{"formula": "LiTl2InF6", "sg": "#225", "case": "+2% [001] uniaxial strain", "xc": "PET-OMAD-S (machine-learned potential)", "mean atomic volume [Å^3/atom]": 14.8}
{"formula": "CoNiSi", "sg": "#156", "xc": "rSCAN", "average DOS within approximately ±0.2 eV of the Fermi level [states/eV per atom]": 0.702}